DFT-r2SCAN predicts that a (001) slab of tetragonal ZrGeTe (P4/nmm) (outermost layer Te, subsurface Zr) has an outer atoms move out from slab middle (Te) of 0.01 Å.
DFT-r2SCAN predicts that the (100) surface of Ca3Ni2O7 (Cmc21) (ending in O over Ca) has an outer atoms move out from slab middle (O) of 0.01 Å.
DFT-r2SCAN predicts that the (010) surface of Ba(PF6)F (P-1) (ending in F over F and Ba) has an outer atoms move out from slab middle (F) of 0.14 Å.
DFT-r2SCAN predicts that the (101) surface of CoRu (Pmma) (ending in Co over Ru) has an outer atoms move out from slab middle (Co) of -0.13 Å.